Crystal	Space group	Case	Method	Remark	Result	experimental value
Cu2Al2TeS3	C2	-	DFT (r2SCAN)	signs depend on the cell's orientation	ionic part of the EO coefficient r22 0.05 pm/V; ionic part of the EO coefficient r63 0.60 pm/V; ionic part of the EO coefficient r52 0.35 pm/V; ionic part of the EO coefficient r43 0.66 pm/V; ionic part of the EO coefficient r61 -0.18 pm/V; ionic part of the EO coefficient r41 0.25 pm/V	-
C14 Laves phase Re2Tb	-	-	DFT (r2SCAN)	-	hyperbolic spectral bandwidth Δ(ħω) 0.00 eV	-
monoclinic TiCu2Te3	C2/m, No. 12	V_Ti	hybrid DFT (HSE06)	-	(3-/2-) thermodynamic transition level above the valence band edge 0.39 eV; (3-/2-) thermodynamic transition level below the conduction band edge 0.00 eV	-
amorphous CoCrZr (atomic ratio Co:Cr:Zr = 63:20:17)	-	-	DFT (r2SCAN)	a learned potential made the glass	mean coordination by solid-angle shells 12.315; mean bond length by solid-angle shells 2.66 Å	-
hexagonal close-packed thulium	-	-	B3LYP	4f moments left out	local spin moment on Tm 0.33 μ_B	ordered moment 7 μB (hexagonal, for Tm, neutron diffraction)
monoclinic IrMgPb2O6	P2_1/c, No. 14	-	DFT (r2SCAN)	-	iridium electric field gradient (V_zz) 2.22 ×10²¹ V/m²; asymmetry parameter η of the Ir EFG tensor 0.92; magnitude of the Ir quadrupole coupling constant 43.9 MHz; highest zero-field quadrupole resonance frequency of the Ir nuclei 24.8 MHz	-
amorphous Ni72Ta23P5	-	-	DFT (r2SCAN)	a learned potential made the glass; the density missed its lab check	mean coordination by solid-angle shells 12.083; mean bond length by solid-angle shells 2.576 Å	-
pre-perovskite PbTiO3	I4/m	O vacancy, site 8h at 0.26 0.55 0	DD-RSH-CAM	-	(1+/2+) thermodynamic transition level below the conduction band edge 1.42 eV	-
tetragonal Pt9Co2Cr	P4/mmm, No. 123	-	DFT (r2SCAN)	-	electron occupation of the 3d subshell per chromium atom 4.9; chromium 3d band centre (filled states only, Fermi level at zero) -2.05 eV; electron occupation of the 3d subshell per cobalt atom 7.5; cobalt 3d band centre (filled states only, Fermi level at zero) -2.78 eV; electron occupation of the 5d subshell per platinum atom 8.9; platinum 5d band centre (filled states only, Fermi level at zero) -3.64 eV	-
Bi2MgO6	P42/mnm	Bi on Mg's site, in equilibrium with the phases into which the crystal would decompose	r²SCAN with HSE06 band edges	further charges may be stable; Its formation energy is below zero at every Fermi level, so either the crystal takes up this defect in bulk, or a competing phase that would limit it isn't listed	E_f(q = +2, E_F = E_VBM) -2.42 eV	-
rhombohedral GeTe(11-20) with a ZrH2(101) overlayer	-	-	r²SCAN+rVV10 with HSE06 band edges	this method failed a lab check: a barrier's change between two metals on one substrate	Schottky barrier to the valence band -0.07 eV	-
monoclinic KVS2O8	C2/m, No. 12	temperature: 300 K	r²SCAN+U	-	median MFP of heat-carrying phonons 3.2 nm; median lifetime of the phonons responsible for heat conduction 1.3 ps	-